With DFT-HSE06, we obtain for Ru_Hf in monoclinic HfO2 (total magnetization (μB): 1 for q = -3, 0 for q = -4, metastable minimum for q = -3) (remark: one charge is never the lowest (negative U); a lower electronic state was found; the carrier changes its orbital on the way; one vibration describes it poorly; the host also self-traps holes; such barriers missed their lab check, and real ones can be far lower) a Marcus capture barrier (hole capture at charge -4) of 1.31 eV.
With DFT-r2SCAN, we obtain for the N_O-Cu_i associate in alpha-quartz SiO2 (P3221, no. 154) (charge state 0) a Bader charge of O (mean over 2 atoms 3.4 Å from the defect's centre) of -1.63 e and a Bader charge of Si (mean over 2 atoms 3.6 Å from the defect's centre) of 3.25 e.
Calculations on an O atom (bonded to 1 In, 1 Ga and 1 Zn; 2.86 Å from the defect) at an O vacancy holding two H (charge 0; as two H on metals; the missing O was bonded to 2 Ga and 2 Zn; nearest metals Ga at 1.8 Å, Zn at 2.1 Å, Ga at 2.7 Å, Zn at 2.7 Å and Zn at 3.6 Å) in InGaZnO4 (amorphous, low density, 5.24 g/cm³) with HSE06 on r²SCAN geometries (remark: such values missed their lab check; a learned potential made the glass; includes a lasting rearrangement of the glass; the sign means little, as η is near 1) yield a quadrupole coupling C_Q of ¹⁷O of -4.04 MHz.
Calculations on Si_2O≡Si dangling bond near the Si(001)/Al2O3 interface (0.6 Å into the Si from interface 1, the upper (001) face of Si against Al2O3, total charge 0, reaction: Si-H + H′2 → Si-H′ + HH′) with RPBE (remark: one path at one site in one model; the same calculation in HSE06 missed its lab check) yield a forward barrier of 1.96 eV, a reverse barrier of 1.96 eV and a reaction energy (final less initial state) of 0.00 eV.
With HSE06 ΔSCF on r²SCAN+rVV10 geometries, we obtain for the Si0.5Ge0.5(100)(2×1) surface with one hydrogen atom bonded to each end of every dimer (remark: one random arrangement of the alloy; a 3p hole stands in for the 3d one) a core-level Ge 3d5/2 binding energy (interior line, about 4 Å deep, from the vacuum level, calibrated to one measured line) of 33.68 eV.
Calculations on CNH2* dissociation into NH2* and C* on Ni(111) with optB88-vdW//rev-vdW-DF2 (remark: the same calculation in rev-vdW-DF2 missed its lab check) yield an activation barrier from the adsorbed reactant of 1.84 eV.
With ωB97X-D3(BJ), we obtain for gaseous Ni(CO) (name: carbonylnickel) a zero-point energy of 0.212 eV.
With DD-r²SCAN + one-dimensional multiphonon theory with HSE06 coupling, we obtain for Br_O in alpha-Al2O3 (total magnetization (μB): 0 for q = +5, 1 for q = +4) (remark: it has rearranged away from the named sites; one charge is never the lowest (negative U); an unsure charge correction; the repulsion is overstated; such values missed their lab check badly, and real capture can be far faster) a direct multiphonon capture cross-section at 300 K (hole capture at charge +4) of 2.1e-24 cm².